Computed values

Crystal & Theory & Remark & Total magnetic moment per atom [μB per atom] \\
\hline
trirutile cobalt antimonate & vdW-DF3-opt2 & in its own antiferromagnetic order & 0.00 \\